DFT results

amorphous SiO2 with 4.1 OH per nm², reaction O-SiMe2Cl* + H2O → O-SiMe2(OH)* + HCl (co-reactant's ligand exchange; following O-H* + SiMe2Cl2 → O-SiMe2Cl* + HCl; the grafted Si is bonded to one O of the surface), 1.45 nm² cell | HSE06-D3(BJ)//r²SCAN+rVV10 with a ωB97M-V cluster correction (remark: r2SCAN+rVV10 missed its lab check on barriers; one patch of a glass that a learned potential made) | intrinsic activation energy (adsorbed state to transition state) 0.96 eV | energy of the transition state with respect to the infinitely separated reactants 0.48 eV | reverse activation energy relative to the adsorbed products 0.89 eV